Zn2GaAlTe4 (zinc gallium aluminum telluride) (space group Ama2); r²SCAN; theoretical density 5.05 g cm⁻³; ΔE vs. competing phases 142 meV atom⁻¹; atomisation energy per atom 2.69 eV/atom
Mo6IrSi (molybdenum iridium silicide) (space group Pm-3); GGA-PBE; theoretical density 10.88 g cm⁻³; ΔE vs. competing phases 24 meV atom⁻¹; atomisation energy per atom 6.44 eV/atom; density of states at the Fermi level 0.51 per eV per atom
K3BiBr6 (potassium bismuth bromide) (space group P21/c); r2SCAN+rVV10; theoretical density 3.80 g cm⁻³; atomisation energy per atom 2.96 eV/atom
Pb2ZnWO6 (lead zinc tungsten oxide) (space group Pmn21); r2SCAN+rVV10; theoretical density 9.58 g cm⁻³; ΔE vs. competing phases 13 meV atom⁻¹; atomisation energy per atom 5.18 eV/atom
Ni3Be2Sb2 (nickel beryllium antimonide) (space group R-3m); r²SCAN; theoretical density 7.00 g cm⁻³; ΔE vs. competing phases 64 meV atom⁻¹; atomisation energy per atom 4.09 eV/atom; density of states at the Fermi level 0.28 per eV per atom
Au2RbBr6Cl (space group P-1); r2SCAN+rVV10; theoretical density 5.37 g cm⁻³; ΔE vs. competing phases 32 meV atom⁻¹; atomisation energy per atom 2.47 eV/atom
MgIn2Te4 (space group I-4); rev-vdW-DF2; theoretical density 5.11 g cm⁻³; ΔE vs. competing phases -16 meV atom⁻¹; vs measured: MgIn2Te4 (β-Cu2HgI4 type, I-42m): density 5.39 g/cm³
EuZnH4 (europium zinc hydride) (space group I41/a); r²SCAN; theoretical density 5.23 g cm⁻³; ΔE vs. competing phases 40 meV atom⁻¹; atomisation energy per atom 2.53 eV/atom
Li4NbS2Cl3 (space group R-3m); r2SCAN+rVV10; theoretical density 3.07 g cm⁻³; ΔE vs. competing phases 17 meV atom⁻¹; atomisation energy per atom 4.20 eV/atom
In2VI4 (indium vanadium iodide) (space group Pbam); GGA-PBE; theoretical density 4.67 g cm⁻³; ΔE vs. competing phases 35 meV atom⁻¹; atomisation energy per atom 2.63 eV/atom
PbCoF6 (space group R-3); GGA-PBEsol; theoretical density 5.66 g cm⁻³; density of states at the Fermi level 0.81 per eV per atom
La2RhO4 (lanthanum rhodium oxide) (space group Cmce); r²SCAN; theoretical density 7.22 g cm⁻³; ΔE vs. competing phases 195 meV atom⁻¹; atomisation energy per atom 6.22 eV/atom